Simulation summary

When a t-HfO2 (101) slab in vacuum (P42/nmc, 2 cation layers) (orientation given for a 3.6 × 3.6 × 5.2 Å bulk cell, uncapped film at its equilibrium in-plane lattice constants, areas referred to the as-cut film) is calculated with r2SCAN+rVV10 (remark: not checked against measurements; the film left that phase as it relaxed, and what it became depends on the search), the effective coordination number in cation layer 1 (counted from the surface, mean of both faces) is 6.9.

When an unsupported (100) nanosheet comprising 6 cationic layers of antipolar Pbca-Hf0.5Zr0.5O2 (indexing cell 10.0 × 5.2 × 5.1 Å, alternate-plane Hf/Zr order, substitution per face: 2 NH for O per 27 Å²) is calculated with r2SCAN+rVV10 (remark: not checked against measurements), the effective coordination number in cation layer 1 (counted from the surface, mean of both faces) is 5.6, the effective coordination number in cation layer 2 (counted from the surface, mean of both faces) is 6.7 and the effective coordination number in cation layer 3 (counted from the surface, mean of both faces) is 6.9.

We ran r2SCAN+rVV10 on a free-standing ZrO2 slab (parent phase: monoclinic P21/c, orientation: (-111), cation layers: 5) (under +3% biaxial strain, clean surfaces) (remark: not checked against measurements) and found that its effective coordination number in cation layer 1 (counted from the surface, mean of both faces) is 5.5, its effective coordination number in cation layer 2 (counted from the surface, mean of both faces) is 6.5 and its effective coordination number in cation layer 3 (counted from the surface, mean of both faces) is 6.5.